DFT results

orthorhombic PaAg2Cs2Te4 (C222, No. 21); r2SCAN+rVV10; shear modulus 11 GPa; Young's modulus 28 GPa
KLaTc2O6 (Pmn21), (010) surface; r²SCAN; surface energy 1.39 J/m2
hexagonal WMnMg2N4 (P6_3/mmc, No. 194); HSE06; formation energy -0.76 eV/atom
ScNi4Si3 (P63/mmc); r²SCAN; density 6.21 g/cm³; energy above competing phases 123 meV/atom; cohesive energy 5.17 eV/atom; states at Fermi level 0.47 per eV per atom
tetragonal Ga4Co8Fe3W (P4/mmm, No. 123); r²SCAN; volume 11.9 Å³/atom
MnGa (I41/amd); r²SCAN; volume 14.1 Å³/atom
tetragonal AuPdZrYBa (P4/nmm, No. 129); r²SCAN; volume 25.9 Å³/atom
LaHfO (P21/m); r²SCAN; largest atomic moment 0.47 μB; magnetisation 0.00 T; size of the spin polarisation at Fermi level 0.00 %; lead of parallel spins over the best other order -20 meV per magnetic atom
orthorhombic Rh3BiS6 (Pca2_1, No. 29); r2SCAN+rVV10; density 6.46 g/cm³; energy above competing phases 66 meV/atom; cohesive energy 4.38 eV/atom
hexagonal GaCo3Sc3Ge2 (P-62m, No. 189), double counting: fixed, kelvin: 600; PBEsol+DMFT at 600 K with a fixed double counting; magnetic ions' share of the states at the poorer edge of the gap by DMFT, taken as 0 if there is no gap or a wide band sets it 0.00 %
orthorhombic MoW2N5 (Cmcm, No. 63); r²SCAN; volume 12.0 Å³/atom
orthorhombic TlFeO4C (Pca2_1, No. 29); HSE06; computed band gap 3.28 eV
orthorhombic SmK3Sb2 (Ibam, No. 72); HSEsol (remark: 4f levels left out); computed least direct gap 1.77 eV; computed band gap with spin-orbit coupling 1.67 eV
monoclinic Zr2Ca2N2S3 (C2/m, No. 12); r²SCAN; volume 19.8 Å³/atom
Co2NiAl2 (I4mm); PBEsol; shear modulus 96 GPa; Young's modulus 246 GPa
hexagonal AlFe3ZrY (P6_3mc, No. 186); r²SCAN; computed band gap 0.00 eV
monoclinic W2Y2O7 (C2/m, No. 12); r2SCAN+U; computed least direct gap 1.50 eV
murdochite (Cu6PbO8); r²SCAN; net magnetic moment 0.00 μB/atom
cubic HgNaSb (F-43m, No. 216); r2SCAN+rVV10; formation energy -0.32 eV/atom
orthorhombic Rh5Ni2LaB2 (Cmmm, No. 65), (041) face; PBEsol; work function 4.18 eV
triclinic Mo2Cu3O9 (P-1, No. 2); r2SCAN+U; shear modulus 26 GPa; Young's modulus 65 GPa
Pt2Se (P21/m); r2SCAN+rVV10; density 13.62 g/cm³; energy above competing phases 248 meV/atom; cohesive energy 5.01 eV/atom; states at Fermi level 0.67 per eV per atom
monoclinic InZn7Cu7 (P2_1/m, No. 11), spin-restricted; r²SCAN; formation energy -0.10 eV/atom
half-Heusler CdLiP; r²SCAN; formation energy -0.57 eV/atom